Within r2SCAN meta-GGA, an ordered alloy with Ag substituting for 1 of 16 W atoms in W (Im-3m) (neutral W15Ag cell of symmetry Pm-3m, in tension along [100], other stresses relaxed) (remark: not checked against measurements; earlier instabilities weren't tested) is found to have an ideal tensile strength (first peak of the true stress) of 24.1 GPa, an engineering tensile strain at the peak stress of 16.3 % and a change in the ideal tensile strength from the pure host's of -25.4 %.
SiC (P6_3mc) (6H polytype, in tension along [0001], other stresses relaxed) was studied in DFT (PBEsol) (remark: the same calculation in r2SCAN missed its lab check), where its ideal tensile strength (first peak of the true stress) equals 48.2 GPa.
Within DFT (PBEsol), an ordered alloy with B substituting for 1 of 8 In atoms in InP (F-43m) (neutral In7BP8 cell of symmetry F-43m, in tension along [111], other stresses relaxed) (remark: not checked against measurements; the structure may change to another form before the highest stress; earlier instabilities weren't tested; the guest probably rearranges at a first, lower peak) is found to have an ideal tensile strength (a later, higher peak of the true stress) of 10.7 GPa.
An ordered alloy with Cr on 1 of 8 Ti sites in TiN (Fm-3m) (neutral Ti7CrN8 cell of symmetry Fm-3m, in tension along [100], other stresses relaxed) was studied in r2SCAN meta-GGA (remark: not checked against measurements; the structure may change to another form before the highest stress; the magnetic moment jumps along the path; earlier instabilities weren't tested; the pure host has one before its peak; the guest probably rearranges at a first, lower peak), where its ideal tensile strength (a later, higher peak of the true stress) equals 28.8 GPa.